HfNb₄Mo (P-3m1), spin-orbit: if heavy by Eliashberg theory (on r²SCAN's linear response, with PBEsol's spin-orbit correction) => superconducting transition temperature from isotropic Eliashberg theory 13.5 K, anisotropic Eliashberg Tc (r2SCAN, with any spin-orbit correction) 13.9 K, electron-phonon coupling constant 1.28, logarithmic average phonon frequency ω_log in r2SCAN, including any spin-orbit correction 12.8 meV, linear specific heat coefficient γel (r2SCAN, incl. any SOC correction) 41.89 mJ/(mol K²), r2SCAN London penetration depth λL in the clean limit, including any SOC correction 49 nm
Zn₃Al (Pm-3m) by r²SCAN => average volume per atom 14.8 Å^3/atom
Ho₂Pt (Pnma) by r²SCAN => modulus of rigidity (G) 25 GPa, Young modulus 69 GPa
Sr₈TiSb (P4/nmm) by r²SCAN => average volume per atom 48.7 Å^3/atom
B22P3Se4 (P-3m1) by r²SCAN => E_form -0.25 eV per atom
BaPbV2O7 (P21) by r²SCAN+rVV10 => bulk modulus B0 52 GPa
Sn₂Sb₂Te₂Se₃ (P-3m1) by HSE06 => calculated smallest direct gap 0.22 eV
Sc₄Nb₅C₄N₅ (P-3m1) by isotropic Eliashberg theory in PBEsol => superconducting transition temperature from isotropic Eliashberg theory 9.4 K
Al2SiSe (I-42d), (101) surface by r²SCAN (remark: may be polar) => surface energy σ 0.91 J/m²
Cd₃Ga₂As₂Se₂S (Imm2) by r²SCAN => electronic contribution to the dielectric constant from r2SCAN 8.22
(10-11)-oriented K₄PtHf₄O₁₂ surface (P-3m1) by r²SCAN (remark: may be polar) => surface energy σ 1.17 J/m²
Zr₈Ta₃SbO₂₆ (Pnc2) by r²SCAN => modulus of rigidity (G) 98 GPa, Young modulus 256 GPa
Ge2AsS2 (C2/m) by r²SCAN, from the Fermi surface => average Drude plasma frequency 2.81 eV
Fe₃OF₅ (Cmmm) by r²SCAN+U => density ρ 4.37 g cm⁻³, energy above the convex hull of competing phases 21 meV atom⁻¹
CdZnSb₂ (P2₁2₁2₁), temperature: 600, bands: hse06, carriers: electrons, doping: 19 by strained cells' stresses (r²SCAN+rVV10) => longitudinal elastic constant cl (input to AMSET) 87 GPa
KSc₂InS₄ (P2/m) by r²SCAN => average volume per atom 22.8 Å^3/atom
YFeB2 (Pnma) by r²SCAN => bulk modulus B0 134 GPa
LaMg₂Pd (Cmcm) by r²SCAN => net spin moment 0.00 μB/atom
CsLa₂Ag₃Te₅ (Cmcm), temperature: 300 by r²SCAN+rVV10 => κph ∥ c (300 K, BTE, r2SCAN) 0.68 W m-1 K-1
MgBe₃Se₄ (I-42m) by r²SCAN+rVV10 => bulk modulus B0 72 GPa
Mg9Si5 (P63/m) by r²SCAN => calculated Eg 0.06 eV
Na₂LiTaNb₂O₆ (R3m), temperature: 300 by HSE06 => κL,c (300 K, BTE, HSE06) 1.85 W m-1 K-1
CaMgZn₂O₄ (Cmc2₁) by r²SCAN => modulus of rigidity (G) 30 GPa, Young modulus 84 GPa
SnTe₃O₈ (Ia-3) by HSEsol => calculated smallest direct gap 4.85 eV, density ρ 6.08 g cm⁻³, energy above the convex hull of competing phases -14 meV atom⁻¹ [experimental value: density = 6.04 g/cm³ (cubic, calculated from lattice parameter, X-ray density)]